Calculated properties

- Sc3InN2 (space group P63/mmc): r²SCAN+rVV10 magnetic moment per atom 0.00 μB per atom
- La<sub>11</sub>Au<sub>12</sub>GaBi<sub>16</sub> (space group P-4): DFT-PBEsol magnetic moment per atom 0.00 μB per atom
- As2TeSe2 (space group P21/c): r²SCAN+rVV10 magnetic moment per atom 0.00 μB per atom
- hexagonal ZrO (space group P-62m): DFT-PBEsol magnetic moment per atom 0.00 μB per atom
- Sc<sub>3</sub>Te<sub>2</sub>Se<sub>2</sub> (space group C2/m): DFT (r2SCAN) magnetic moment per atom 0.00 μB per atom
- ordered Ga<sub>0.75</sub>Al<sub>0.25</sub>N (space group Cm): r²SCANh magnetic moment per atom 0.00 μB per atom
- Er<sub>3</sub>CuAl<sub>3</sub>Sn<sub>2</sub> (space group P-62m): DFT (r2SCAN) (remark: 4f moments left out) magnetic moment per atom 0.00 μB per atom
- ErCrF<sub>6</sub> (space group P312): r²SCAN+U (remark: 4f moments left out; the magnetic order is undecided) magnetic moment per atom 0.38 μB per atom